Computed values

At the HSE06 on r2SCAN+rVV10 geometries level, a free-standing (010) slab of monoclinic (P21/c) ZrO$_{2}$ with 6 cation layers (-1.5% equibiaxial strain, adsorbate-free) (remark: not checked against measurements) shows a surface energy (mean of both faces, relative to the equally strained crystal) of 1.25 J/m2, an energy difference ΔE relative to the undeformed monoclinic (P21/c) bulk crystal of 355.2 meV per cation, a ΔE$_{bulk}$ of the parent crystal at the same strain vs. the strain-free m-phase (P21/c) of 17.3 meV per cation and a magnitude of the vacuum potential step across the slab of 0.00 eV.
According to r2SCAN on r2SCAN+rVV10 geometries, a free-standing (001) slab of monoclinic (P21/c) HfO$_{2}$ with 6 cation layers (-3% equibiaxial strain, adsorbate-free) (remark: not checked against measurements) has a surface energy (mean of both faces, relative to the equally strained crystal) of 1.60 J/m2, an energy difference ΔE relative to the undeformed monoclinic (P21/c) bulk crystal of 512.8 meV per cation, a ΔE$_{bulk}$ of the parent crystal at the same strain vs. the strain-free m-phase (P21/c) of 99.1 meV per cation and a magnitude of the vacuum potential step across the slab of 0.00 eV.
According to r2SCAN on r2SCAN+rVV10 geometries, a freestanding Hf$_{0.5}$Zr$_{0.5}$O$_{2}$ membrane with (100) faces and 6 cation layers, derived from the antipolar orthorhombic Pbca polymorph ((hkl) in the 10.0 × 5.2 × 5.1 Å cell setting, Hf/Zr ordered in alternate planes, in-plane ε$_{xx}$ = ε$_{yy}$ = -1.5%, no adsorbates) (remark: not checked against measurements) has a surface energy (mean of both faces, relative to the equally strained crystal) of 2.05 J/m2, an energy difference ΔE relative to the undeformed monoclinic (P21/c) bulk crystal of 617.4 meV per cation, a ΔE$_{bulk}$ of the parent crystal at the same strain vs. the strain-free m-phase (P21/c) of 67.8 meV per cation and a magnitude of the vacuum potential step across the slab of 0.33 eV.
At the r2SCAN+rVV10 level, a self-supporting (110)-cut sheet of tetragonal anatase (I41/amd) TiO$_{2}$ made up of 12 layers of cations (without adsorbed species) (remark: not checked against measurements) shows a surface energy (mean of both faces) of 1.52 J/m2 and a magnitude of the vacuum potential step across the slab of 0.01 eV.